| Compound | System | Theory | Remark | Result |
|---|---|---|---|---|
| non-crystalline Ga-Zn oxide of metal composition Ga:Zn = 1:1 | Zn atom (bonded to 3 O and 1 H; to 4 O without the defect; 1.73 Å from the defect) at an O vacancy holding one H (charge +1; as H on metal; the missing O was bonded to 2 Ga and 1 Zn; nearest metals Ga at 1.6 Å, Ga at 2.0 Å, Zn at 2.5 Å, Zn at 3.1 Å and Zn at 3.3 Å) | HSE06 on r2SCAN geometries | such values missed their lab check; a learned potential made the glass | quadrupole coupling C_Q of ⁶⁷Zn -21.1 MHz |
| aqueous-phase reaction of NH2O⁻ with SiH(SiH3)(OH)-SiH3 (Si cluster model) that breaks the Si-Si bond | 3 extra explicit H2O, [etchant] = 1 M, associative pathway | LC-ωPBE-D3(BJ)/SMD//B3LYP-D4 | this method missed its lab check | Gibbs energy barrier at 25 °C (largest rise from the reactants or any minimum reached first) 47.2 kJ/mol; log10 of the Eyring rate per bond in s⁻¹ (25 °C, 1 mol/L of etchant) 4.5 |